When a slab model of the monoclinic ZrO2 (011) surface (P21/c, free-standing, 8 cation layers) (with 3 NH3 taken up on each face per 38 Å² cell) is calculated with r2SCAN+rVV10 (remark: not checked against measurements), the spacing between cation layers 1 and 2 (counted from the surface, mean of both faces) is 1.507 Å, the spacing between cation layers 2 and 3 (counted from the surface, mean of both faces) is 2.158 Å, the spacing between cation layers 3 and 4 (counted from the surface, mean of both faces) is 1.554 Å and the spacing between cation layers 4 and 5 (counted from the surface, mean of both faces) is 2.156 Å.

When an unsupported 5-cation-layer Hf0.5Zr0.5O2 (101) slab cleaved from the tetragonal P42/nmc phase (indexed on a 3.6 × 3.6 × 5.2 Å cell, Hf and Zr in alternate planes, at -3% biaxial strain, bare) is calculated with r2SCAN+rVV10 (remark: not checked against measurements), the spacing between cation layers 1 and 2 (counted from the polarization's positive face) is 3.059 Å, the spacing between cation layers 2 and 3 (counted from the polarization's positive face) is 3.080 Å, the spacing between cation layers 3 and 4 (counted from the polarization's positive face) is 3.072 Å and the spacing between cation layers 4 and 5 (counted from the polarization's positive face) is 3.008 Å.

When a Pbcn HfO2 (100) slab in vacuum (6 cation layers) (indexed on a 4.9 × 5.7 × 5.2 Å cell, at +3% biaxial strain, bare) is calculated with r2SCAN+rVV10 (remark: not checked against measurements), the spacing between cation layers 1 and 2 (counted from the surface, mean of both faces) is 2.348 Å, the spacing between cation layers 2 and 3 (counted from the surface, mean of both faces) is 2.358 Å and the spacing between cation layers 3 and 4 (counted from the surface, mean of both faces) is 2.358 Å.

We ran r2SCAN+rVV10 on a free-standing rutile (P42/mnm) TiO2(100) slab with 6 cation layers (bare) (remark: not checked against measurements) and found that its spacing between cation layers 1 and 2 (counted from the surface, mean of both faces) is 2.238 Å, its spacing between cation layers 2 and 3 (counted from the surface, mean of both faces) is 2.338 Å and its spacing between cation layers 3 and 4 (counted from the surface, mean of both faces) is 2.267 Å.